First-principles data

Na3RhF6 (space group P21/c) by r²SCAN → net magnetization 0.00 μB/atom
TiO2 (titanium oxide) (space group R-3m, rhombohedral) by r²SCAN → net magnetization 0.00 μB/atom
TlSbS2 (space group C2/c, monoclinic) by HSE06+D3 → net magnetization 0.00 μB/atom
Mn3MoO6 (manganese molybdenum oxide) (space group R3, rhombohedral) by r²SCAN → net magnetization 0.00 μB/atom
Th2Pt2In intermetallic (space group P4/mbm, tetragonal) by GGA-PBE → net magnetization 0.00 μB/atom
Li3CoMn2O6 (lithium cobalt manganese oxide) (space group C2, monoclinic) by r²SCAN+U → net magnetization 0.00 μB/atom
Rb2Ag3Au2 (space group R-3m) by r²SCAN → net magnetization 0.00 μB/atom
CaCoO(AsO4) (space group P-1, triclinic) by r²SCAN → net magnetization 0.00 μB/atom
YFeC (yttrium iron carbide) (space group P4/nmm, tetragonal) by GGA-PBE → net magnetization 0.00 μB/atom
K2HfP2 (potassium hafnium phosphide) (space group Ibam, orthorhombic) by GGA-PBE → net magnetization 0.00 μB/atom
Ba2P2PoS5 (space group P-1, triclinic) by r²SCAN+rVV10 → net magnetization 0.00 μB/atom
MgSiH3F9 (space group R3, rhombohedral) by r²SCAN → net magnetization 0.00 μB/atom
Cs2RbTe2 (cesium rubidium telluride) (space group R-3m, rhombohedral) by r²SCAN+rVV10 → net magnetization 0.00 μB/atom
MnCrTcO6 (manganese chromium technetium oxide) (space group P42nm, tetragonal) by r²SCAN+U → net magnetization 0.00 μB/atom
Cs2PdI2Cl2 (space group Cmce) by r²SCAN+rVV10 → net magnetization 0.00 μB/atom
LiMgPdSb (lithium magnesium palladium antimonide) (space group F-43m, cubic) by HSE06 → net magnetization 0.00 μB/atom
Na4AuSb2 (sodium gold antimonide) (space group R-3m, rhombohedral) by r²SCAN+rVV10 → net magnetization 0.00 μB/atom
Na2LiBO3 (space group P21/m) by r²SCAN → net magnetization 0.00 μB/atom
Hf5B2O13 (space group C2, monoclinic) by GGA-PBE → net magnetization 0.00 μB/atom
NaTlCl2 (space group Cmcm) by r²SCAN+rVV10 → net magnetization 0.00 μB/atom
Sr3Fe3O8 (strontium iron oxide) (space group Cm, monoclinic) by r²SCAN → net magnetization 0.29 μB/atom
MgHf2N2Se2 (space group R-3m, rhombohedral) by GGA-PBE → net magnetization 0.00 μB/atom
Zr5AgPb3 intermetallic (space group P63/mcm, hexagonal) by r²SCAN → net magnetization 0.03 μB/atom
NaSnO(AsO4) (space group C2/c) by GGA-PBE → net magnetization 0.00 μB/atom